Simulation summary

1. Ag2Au2GeSb3 (P4/mmm): PET-OMat-S (machine-learned potential) (remark: doubtful: the cell and its end members may not have kept one structure) Au4GeSb3–Ag4GeSb3 mixing energy (Pm-3m endmembers as reference) 8.173 meV/atom